First-principles data

compound & method & remark & forward barrier from the local minimum just before the transition state [eV] & reverse barrier from the local minimum just after the transition state [eV] \\
\hline
reaction Al(CH3CH(CH2)CH3)Cl* → AlCl* + CH3CH(CH2)CH3* on η2-CuAl(001) & non-spin-polarized r2SCAN+rVV10//rev-vdW-DF2 & the same calculation in rev-vdW-DF2 missed its lab check; these minima needn't be the lowest & 0.612 & 0.582 \\